Within r2SCAN ΔSCF on r2SCAN+rVV10 geometries, a surface Hf atom (bonded to 5 O, and to O of the adsorbate; 2.4 Å below the adsorbate-free surface's top heavy atom) beside intact adsorbed CF3COOH on HfO₂ (amorphous, 6.7 surface OH per nm²) (adsorbed at an areal density of 0.84/nm²) (remark: its lab check passed, but had no case like this; one small patch, and a learned potential made the glass; at best metastable, as a reacted form is lower; a bond of the surface opens; less sure for a transition metal in a compound) is found to have a core-level Hf 4f7/2 binding-energy shift (relative to the substrate's own line) of 0.29 eV, an initial-state part of the Hf 4f7/2 shift (relative to the substrate's own line) of 0.08 eV and a final-state (screening) part of the Hf 4f7/2 shift (relative to the substrate's own line) of 0.21 eV.